compound & case & functional & remark & result \\
\hline
SiClF3(ads) on the mixed Mo–Si termination of tetragonal MoSi2(110) & - & rev-vdW-DF2 & - & zero-point energy change on adsorption 0.02 eV; net Bader charge on the adsorbate -0.07 e; work function change on adsorption (one adsorbate per 1.25 nm²) -0.17 eV; highest harmonic wavenumber of the adsorbate 968 cm-1 \\
SiF3CH3 adsorbed on W(110) & - & rev-vdW-DF2 & - & zero-point energy change on adsorption 0 eV; net Bader charge on the adsorbate -0.09 e; work function change on adsorption (one adsorbate per 1.14 nm²) -0.35 eV; highest harmonic wavenumber of the adsorbate 3036 cm-1 \\
surface-bound HI on aluminum-terminated Al3Ta(110) & - & rev-vdW-DF2 & some starts fell apart, so it may be short-lived & zero-point energy change on adsorption 0.03 eV; net Bader charge on the adsorbate -0.07 e; work function change on adsorption (one adsorbate per 1.4 nm²) -0.11 eV; highest harmonic wavenumber of the adsorbate 2041 cm-1 \\
Ir(cod)Cp adsorbed on Ir(211) & cod: 1,5-cyclooctadiene & rev-vdW-DF2 & - & zero-point energy change on adsorption -0.02 eV; net Bader charge on the adsorbate 0.35 e; work function change on adsorption (one adsorbate per 1.82 nm²) -1.38 eV; highest harmonic wavenumber of the adsorbate 3141 cm-1 \\
BHCl2 adsorbed on Rh(211) & - & rev-vdW-DF2 & some starts fell apart, so it may be short-lived & zero-point energy change on adsorption -0.02 eV; net Bader charge on the adsorbate -0.23 e; work function change on adsorption (one adsorbate per 1.07 nm²) -0.02 eV; highest harmonic wavenumber of the adsorbate 1692 cm-1 \\
SiFI3/RuSi(110) (CsCl-type, Ru/Si-terminated) & - & rev-vdW-DF2 & some starts fell apart, so it may be short-lived & zero-point energy change on adsorption 0.01 eV; net Bader charge on the adsorbate 0.08 e; work function change on adsorption (one adsorbate per 0.97 nm²) -0.57 eV; highest harmonic wavenumber of the adsorbate 844 cm-1 \\
SiI3N(CH3)2 adsorbed on Si-terminated t-WSi2(112) & - & rev-vdW-DF2 & - & zero-point energy change on adsorption 0.03 eV; net Bader charge on the adsorbate -0.07 e; work function change on adsorption (one adsorbate per 1.24 nm²) -0.65 eV; highest harmonic wavenumber of the adsorbate 3034 cm-1 \\
PH3 adsorbed on Al-terminated θ-CuAl2(001) & - & rev-vdW-DF2 & - & zero-point energy change on adsorption 0.06 eV; net Bader charge on the adsorbate -0.13 e; work function change on adsorption (one adsorbate per 1.46 nm²) -0.42 eV; highest harmonic wavenumber of the adsorbate 2342 cm-1 \\
CH2C(OH)CHCO adsorbed on the Ru(0001) surface & - & rev-vdW-DF2 & - & zero-point energy change on adsorption 0.03 eV; net Bader charge on the adsorbate -0.78 e; work function change on adsorption (one adsorbate per 1.02 nm²) -0.60 eV; highest harmonic wavenumber of the adsorbate 3515 cm-1 \\
NH3 adsorbed on the Co(0001) surface & - & rev-vdW-DF2 & - & zero-point energy change on adsorption 0.1 eV; net Bader charge on the adsorbate 0.10 e; work function change on adsorption (one adsorbate per 0.85 nm²) -1.03 eV; highest harmonic wavenumber of the adsorbate 3427 cm-1 \\
MoO2Cl2 adsorbed on the Mo(110) surface & - & rev-vdW-DF2 & - & zero-point energy change on adsorption -0.01 eV; net Bader charge on the adsorbate -2.43 e; work function change on adsorption (one adsorbate per 1.12 nm²) -0.25 eV; highest harmonic wavenumber of the adsorbate 519 cm-1 \\
HCN* on NiSi(010) (Ni/Si termination, cell with b < a < c) & - & rev-vdW-DF2 & - & zero-point energy change on adsorption 0.08 eV; net Bader charge on the adsorbate -1.35 e; work function change on adsorption (one adsorbate per 1.16 nm²) -0.03 eV; highest harmonic wavenumber of the adsorbate 2927 cm-1 \\
surface-bound N2 on aluminum-terminated Al3Ti(110) & - & rev-vdW-DF2 & - & zero-point energy change on adsorption 0.04 eV; net Bader charge on the adsorbate -2.83 e; work function change on adsorption (one adsorbate per 1.4 nm²) 0.00 eV; highest harmonic wavenumber of the adsorbate 807 cm-1 \\
surface-bound CH3 on silicon-terminated Mo5Si3(110) & - & rev-vdW-DF2 & - & zero-point energy change on adsorption 0.14 eV; net Bader charge on the adsorbate -0.40 e; work function change on adsorption (one adsorbate per 1.01 nm²) -0.21 eV; highest harmonic wavenumber of the adsorbate 3021 cm-1 \\
SiI3N(CH3)2/TiSi(210) (Si termination, lattice parameters b < c < a) & - & rev-vdW-DF2 & - & zero-point energy change on adsorption 0.01 eV; net Bader charge on the adsorbate -0.17 e; work function change on adsorption (one adsorbate per 0.97 nm²) -0.47 eV; highest harmonic wavenumber of the adsorbate 3024 cm-1 \\
CH2CCH2 adsorbed on Al-terminated RuAl(100) & - & rev-vdW-DF2 & - & zero-point energy change on adsorption 0.04 eV; net Bader charge on the adsorbate -1.58 e; work function change on adsorption (one adsorbate per 1.07 nm²) 0.32 eV; highest harmonic wavenumber of the adsorbate 2991 cm-1 \\
O2 adsorbed on Pt(111) & - & rev-vdW-DF2 & - & zero-point energy change on adsorption 0.05 eV; net Bader charge on the adsorbate -0.64 e; work function change on adsorption (one adsorbate per 1.29 nm²) 0.09 eV; highest harmonic wavenumber of the adsorbate 755 cm-1 \\
CH3CH2CH2CH3 adsorbed on Si-terminated ZrSi2(021) (axes c < a < b) & - & rev-vdW-DF2 & - & zero-point energy change on adsorption 0 eV; net Bader charge on the adsorbate -0.07 e; work function change on adsorption (one adsorbate per 0.92 nm²) -0.15 eV; highest harmonic wavenumber of the adsorbate 2996 cm-1 \\
CH3N(CH3)CH2C(CH3)O adsorbed on Ni(111) & - & rev-vdW-DF2 & - & zero-point energy change on adsorption 0.04 eV; net Bader charge on the adsorbate -0.48 e; work function change on adsorption (one adsorbate per 0.85 nm²) -1.43 eV; highest harmonic wavenumber of the adsorbate 3043 cm-1 \\
MoOCl2 adsorbed on the Mo/N-terminated (001) surface of β-Mo2N & - & rev-vdW-DF2 & some starts fell apart, so it may be short-lived & zero-point energy change on adsorption 0.04 eV; net Bader charge on the adsorbate -1.11 e; work function change on adsorption (one adsorbate per 1.08 nm²) 0.47 eV; highest harmonic wavenumber of the adsorbate 708 cm-1 \\
CH3C(CH2)NH2 adsorbed on the Cu(111) surface & - & rev-vdW-DF2 & - & zero-point energy change on adsorption 0.03 eV; net Bader charge on the adsorbate 0.15 e; work function change on adsorption (one adsorbate per 0.9 nm²) -1.06 eV; highest harmonic wavenumber of the adsorbate 3521 cm-1 \\
Al(CH3CH(CH2)CH3)2(acac)(ads) on Al3Sc(111) (Al/Sc termination) & acac: acetylacetonate & rev-vdW-DF2 & - & zero-point energy change on adsorption -0.06 eV; net Bader charge on the adsorbate -1.75 e; work function change on adsorption (one adsorbate per 2.03 nm²) -0.54 eV; highest harmonic wavenumber of the adsorbate 3063 cm-1 \\
surface-bound SiBrI3 on silicon-terminated TaSi2(10-12) & - & rev-vdW-DF2 & some starts fell apart, so it may be short-lived & zero-point energy change on adsorption 0.01 eV; net Bader charge on the adsorbate -0.07 e; work function change on adsorption (one adsorbate per 1.53 nm²) -0.36 eV; highest harmonic wavenumber of the adsorbate 431 cm-1 \\
surface-bound SiBrCl3 on silicon-terminated Mo3Si(110) & - & rev-vdW-DF2 & an adsorbed state has a lower form, perhaps behind a barrier & zero-point energy change on adsorption 0.01 eV; net Bader charge on the adsorbate -0.04 e; work function change on adsorption (one adsorbate per 1.35 nm²) -0.33 eV; highest harmonic wavenumber of the adsorbate 584 cm-1 \\